Calculated properties

crystal, symmetry, case, theory, remark, result
BaPdSi, P2_13, DFT-r2SCAN optimised crystal structure, PBEsol, -, ⟨v_F⟩ 4.37 ×10⁵ m/s
Ge (germanium), -, "single vacancy, at the measured lattice, charge -1, spin 1/2, about Cs symmetry, nucleus: Ge with 4 Ge at 2.45 to 2.47 Å, 4.21 Å from the atom with the most spin", r2SCAN on HSE06 geometries, "probably depends on the cell's size; sensitive to the k-mesh; rough, as it's sensitive to the k-mesh; the isotropic part lacks core polarization", isotropic ⁷³Ge hyperfine constant -9.21 MHz; ⁷³Ge axial hyperfine parameter b (defined by A∥ = a + 2b) -2.06 MHz
clean α-Al2O3(0001), -, "F atom (bonded to C, and to Al of the surface) of intact adsorbed octafluorocyclobutane, areal coverage of 0.73 per square nanometer", PBEsol ΔSCF on r2SCAN+rVV10 geometries, "not checked against measurements; less sure, as electrons probably drifted into a level that the hole pulls down", chemical shift ΔE_b of the fluorine 1s binding energy relative to fluorine bonded to carbon in C4F8 vapour 0.12 eV
F on O's site in amorphous In-Ga-Zn oxide (In:Ga:Zn = 3:1:2), -, "at an O site originally bonded to In at 2.09 Å, In at 2.10 Å, In at 2.15 Å", r2SCAN, a learned potential made the glass; not checked against measurements; one site in one model, "V_O filling energy per ½F2 (charge 0 vacant, +1 occupied, ε_F at the CBM, negative if energy is released) -4.84 eV; V_O filling energy per ½F2 (charge +2 vacant, +1 occupied, ε_F at the CBM, negative if energy is released) -3.88 eV"
bare TiN(100), -, "O atom (bonded to H and C, and to Ti of the surface; donating an H bond to O) of intact adsorbed hexafluoroacetylacetone (enol), coverage 0.86 per nm²", PBEsol ΔSCF on r2SCAN+rVV10 geometries, "its lab check passed, but had no case like this; at best metastable, as a reacted form is lower", "O 1s core-level binding energy (CLBE, Fermi-level reference, aligned to one measured peak) 533.39 eV"
Si–O bond-breaking reaction of the SiO2 model cluster SiF3-OSi(OH)3 with HO2⁻ (O–O bond retained) in water, -, "extra explicit waters: 3, etchant: 1 M, mechanism: associative", ωB97M-V/SMD//B3LYP-D4, this method missed its lab check; the vibrations don't confirm a saddle, electronic energy of the fifth transition state relative to the separated reactants (H transfer) -106.9 kJ/mol
first-order saddle point on the gas-phase potential energy surface for HfCl4 + Si(NH2)(OSiH3)3 → Hf(NH2)Cl3 + SiCl(OSiH3)3, -, singlet path; second reactant: a molecular model of an amino group on oxide; surface modeled: silicon oxynitride, ωB97X-D3(BJ), "another of the model's groups binds in the highest saddle, which may lie too low", imaginary frequency magnitude 38 cm⁻¹; length of the extra hafnium-oxygen bond connecting the two reaction partners 2.26 Å; Hf-O Mayer bond order (extra bond between the reactants) 0.37; Hirshfeld fragment charge (first reactant) -0.07 e
an adatom of Al on free-standing monolayer 2H-MoTe2, -, -, r2SCAN+rVV10, not checked against measurements, binding energy of the free neutral atom to the sheet (positive if bound) 1.47 eV
boron-doped wurtzite GaN (4.17% of cation sites), -, "zero external stress, single Ga46B2N48 SQS cell, lowest-lying free (unconstrained) switching path found, 48-f.u. cell", r2SCAN+rVV10, -, V/N_cation at the transition state 22.62 Å^3; c/a (TS) 1.650; computed band gap E_g (at the transition state) 2.32 eV
"bare CoSi2(111), ending in a Si-Co-Si trilayer", -, "Cl atom (bonded to Si and Co of the surface) of reacted GeCl4 (split into Cl3Ge (on Co and Si) and Cl (on Co and Si)), coverage 0.91 per nm²", RPBE ΔSCF on r2SCAN+rVV10 geometries, "its lab check passed, but had no case like this; other products may be lower", "Cl 2p3/2 core-level binding energy (CLBE, Fermi-level reference, aligned to one measured peak) 198.84 eV"
amorphous oxide of Ga and Zn in the atomic ratio 5:1, -, "Ga atom (neighbours O at 1.84, 1.87 and 1.88 Å; H at 1.52 Å; nearest metal Zn at 2.94 Å; 1.52 Å from the defect) at an O vacancy holding one H (charge -1; as H on metal; the missing O was bonded to 3 Ga; nearest metals Ga at 1.5 Å, Ga at 1.7 Å, Ga at 2.1 Å, Ga at 3.2 Å and Ga at 3.4 Å)", r2SCAN, "such values missed their lab check; a learned potential made the glass; metals trap two of the electrons, and in HSE06 such forms are almost never as stable as charge +1", ⁷¹Ga NMR quadrupolar coupling parameter C_Q -23.6 MHz; η (EFG) 0.52
isolated neutral He–Sb atom pair, -, "pair potential normalized to the Coulomb repulsion of the bare nuclei, lowest electronic state obtained", scalar-relativistic r2SCAN, not checked against measurements, screening function Φ(R = 0.1 Å) 0.466; screening function Φ(R = 0.125 Å) 0.403; screening function Φ(R = 0.15 Å) 0.352; screening function Φ(R = 0.2 Å) 0.280; screening function Φ(R = 0.25 Å) 0.227; screening function Φ(R = 0.3 Å) 0.182
4-layer MoS2 slab with an AbA-CaC-AcA-CbC stacking sequence, -, "site order: bottom to top, uppercase = anion", HSE06 on r2SCAN+rVV10 geometries, not checked against measurements, computed band gap E_g 1.56 eV
cubic boron nitride, -, "B-site Ta, q = +2, without phonon-carrier scattering", r2SCAN + T-matrix and Boltzmann transport, this method missed its lab check on dopants that give free carriers; the defect's scattering is probably a little low, defect concentration for a 10% reduction in lattice thermal conductivity at 300 K 2.3e+18 cm⁻³; defect concentration for a 50% reduction in lattice thermal conductivity at 300 K 3.4e+19 cm⁻³
F on O's site in amorphous In-Ga-Zn oxide (In:Ga:Zn = 2:3:1), -, "at an O site originally bonded to Ga at 1.86 Å, Zn at 2.05 Å, In at 2.10 Å, In at 2.30 Å", DD-PBE0, a learned potential made the glass; not checked against measurements; one site in one model, "V_O filling energy per ½F2 (charge 0 vacant, +1 occupied, ε_F at the CBM, negative if energy is released) -3.62 eV; V_O filling energy per ½F2 (charge +2 vacant, +1 occupied, ε_F at the CBM, negative if energy is released) -3.80 eV"
SiF4 on the (211) surface of iridium precovered with 16.4 silicon atoms per nm², -, supercell area of 1.09 nm², rev-vdW-DF2, this method missed its lab check on clean surfaces; the surface itself rearranges; the layer rearranges into a lower form than its reference; the layer is metastable, "E_ad (negative = bound) -0.50 eV; change in adsorbate binding energy from the clean surface (positive = weakened, negative = strengthened) -0.26 eV"
cyclo[CCHCHCHCH]* → cyclo[CCCHCHCH]* + H* on the Si-terminated (10-12) surface of TaSi2, -, -, harmonic transition-state theory on RPBE//rev-vdW-DF2, the surface itself rearranges, "log10 of the reverse rate constant in s⁻¹ at 300 °C, per site at unit coverages 5.1"
the reaction Ti(N(CH3)2)(Cp)* → Ti(N(CH3)2)* + (Cp)* on Si-terminated C54-TiSi2(111), -, -, optB88-vdW//rev-vdW-DF2, this method puts whole depositions too far uphill; the surface itself rearranges, reaction energy with each species adsorbed separately 0.95 eV
H-capped (001) face of silicon with 2×1 periodicity, -, "band of the twist of GeH2 bonded to two Si (mixed with the wag of GeH2 bonded to two Si; one mode per cell) at the reacting site before the step H* + H* → H2(g) (with both atoms from the first of two neighbouring top atoms that aren't dimerised (SiH-H and GeH-H); each site atom also has an outer H), 2.4 nm² surface cell", r2SCAN+rVV10, "not checked against measurements; this method's intensities are noisy on Si and Ge, and weak ones by twofold or more", absolute IR intensity A per cell (E-field perpendicular to the surface) 0.1 km/mol
bixbyite indium oxide, Ia-3, "In-site Ca, charge 0, spin 1/2, on the In site with 6 O at a mean 2.18 Å, about C1 symmetry, nucleus: In with 5 O at 2.08 to 2.21 Å, 2.53 Å from the atom with the most spin", PBEsol on HSE06 geometries, "a lower, rearranged state exists", e²Qq/h of ¹¹⁵In 95.7 MHz; local spin population from Voronoi analysis -0.002 electrons
"the aqueous cleavage of the In-O bond of In(OH)2(H2O)-OZn(OH)(H2O)2 (a cluster model of an oxide of In, Ga, Zn or Sn, such as IGZO or ITO) by F⁻", -, "3 further explicit waters, etchant at 1 mol/L, a path on which the metal first binds the new group", ωB97M-V/C-PCM//B3LYP-D4, "this method missed its lab check; includes the metal's uptake of water; the metal may hold too few waters; forms with a further bridge, which can be much lower, were left out", "Gibbs free energy of association of the separated reactants into the reactant complex at 25 °C -21.9 kJ/mol; first transition-state free energy referenced to the reactants at infinite separation (indium–fluorine bond formation, 25 °C) 3.6 kJ/mol; Gibbs free energy of the intermediate (bond intact, new non-water ligand on the metal) relative to the separated reactants at 25 °C -30.0 kJ/mol; ΔG‡(TS2) with respect to the separated reactants for In–O bond scission at 25 °C 7.5 kJ/mol; Gibbs free energy of the product complex relative to the separated reactants at 25 °C -12.1 kJ/mol"
AlN (aluminum nitride), -, "H–vacancy complex (H_i–V_Al), q = -2", r2SCAN, "such values missed their lab check, which had only other elements", "initial-state Al 2p core-level binding-energy shift relative to the perfect crystal, averaged over 3 atoms 2.7 Å from the defect center -0.70 eV; Al 2p initial-state CLS (binding-energy scale, perfect-crystal reference) of one atom at a distance of 3.0 Å from the defect centre -1.22 eV; initial-state Al 2p core-level binding-energy shift relative to the perfect crystal, averaged over 4 atoms 3.1 Å from the defect center -1.33 eV; initial-state Al 2p core-level binding-energy shift relative to the perfect crystal, averaged over 2 atoms 3.3 Å from the defect center -1.25 eV; initial-state Al 2p core-level binding-energy shift relative to the perfect crystal, averaged over 2 atoms 3.5 Å from the defect center -1.35 eV"
dissociative electron attachment to gas-phase MoF5(NCO) yielding F⁻ and MoF4(NCO), -, -, PBE0-D3(BJ)//ωB97X-D3(BJ), not checked against measurements, 0 K thermochemical threshold energy 0.29 eV
amorphous oxide with a metal composition of In:Ga:Zn = 4:2:3, -, "O atom (bonded to 3 In and 1 Zn; 3.28 Å from the defect) at an O vacancy holding two H (charge +2; as one H on metal and a hydroxyl; the missing O was bonded to 4 In; nearest metals In at 2.1 Å, In at 2.3 Å, In at 2.6 Å, In at 2.6 Å and In at 3.3 Å)", HSE06 on r2SCAN geometries, such values missed their lab check; a learned potential made the glass, NQCC C_Q for ¹⁷O -2.97 MHz
lone Pd adatom at an A-type step edge on the Pd(111) surface, -, -, transition-state theory on PBEsol, the same calculation in r2SCAN+rVV10 missed its lab check on barriers, hop frequency per pathway for crossing the descending step at 25 °C 9.7 s⁻¹; hop frequency per pathway for crossing the descending step at 100 °C 1800 s⁻¹; hop frequency per pathway for crossing the descending step at 250 °C 720000 s⁻¹; hop frequency per pathway for crossing the descending step at 400 °C 2e+07 s⁻¹
Nb(110) bearing 7.3 terrace F per nm², -, "etch step *NbF4 + *F → NbF5(g) (the Nb is an adatom, and takes F from the terrace), 1.23 nm² supercell", transition-state theory on RPBE//r2SCAN+rVV10, not checked against measurements; a higher saddle may lie on the way; the products lie above the transition state, log10 of the rate constant for crossing the barrier (in s⁻¹) at 25 °C -2.8; log10 of the rate constant for crossing the barrier (in s⁻¹) at 250 °C 3.9; log10 of the rate constant for crossing the barrier (in s⁻¹) at 600 °C 7.5
N2H4/Ni(111) adsorption system, -, -, r2SCAN+rVV10//rev-vdW-DF2, the same calculation in rev-vdW-DF2 missed its lab check on binding energies, "harmonic ΔG_ads at 200 °C, 10 Pa -0.18 eV; harmonic ΔG_ads at 300 °C, 10 Pa 0.08 eV; harmonic ΔG_ads at 400 °C, 10 Pa 0.33 eV"
amorphous In-Ga-Zn oxide (In:Ga:Zn = 3:2:1), -, "H atom (neighbours Ga at 1.84 Å (which has 4 O), In at 2.01 Å (5 O); nearest O at 2.39 and 2.40 Å) at interstitial H (charge 0; as H on metal; nearest metals Ga at 1.8 Å, In at 2.0 Å, Zn at 2.4 Å, In at 2.5 Å and Ga at 2.8 Å)", HSE06 on r2SCAN geometries, a learned potential made the glass; the structure isn't a minimum in HSE06; this form is never the stable one in HSE06, l = 0 component of the spin population in the atom's PAW augmentation sphere 0.114 electrons
gas-phase reaction Ti(NEt2)4 + HF → TiF(NEt2)3 + HNEt2, -, -, ωB97M(2)//PBE0-D3(BJ), not checked against measurements, ΔH_298K for the reaction -123.9 kJ/mol
(0001)-oriented β-Si3N4 covered by NH2 and NH species at respective areal densities of 6.0 and 6.0 per nm², -, "etch step (*N)2(*NH)SiBr + H2O(g) → (*N)2SiBr(OH)···*NH2 (H2O adding across the Si-N back bond (to *NH)), cell area 1.50 nm²", HSE06-D3(BJ)//r2SCAN+rVV10, r2SCAN+rVV10 missed its lab check on barriers; a lower path may exist; other bonds change too; the product isn't quite the equation's, reverse barrier 2.73 eV
gaseous P(SH)2, -, name: bis(sulfanyl)phosphorus, ωB97X-D3(BJ), -, zero-point energy correction 0.547 eV; minimum harmonic frequency ω_min 165 cm⁻¹; highest normal-mode frequency (harmonic) 2749 cm⁻¹
gas-phase reaction SnBr3 → SnBr2 + Br, -, -, PBE0-D3(BJ), -, Sn-Br internuclear distance to the outgoing ligand in the undissociated reactant 2.489 Å; total Mayer-Wiberg bond order to the leaving ligand 0.93; relaxed force constant of the bond that breaks 167 N/m; q_Bader(leaving ligand) in the reactant -0.45 e; electronic dissociation energy to frozen fragments 171 kJ/mol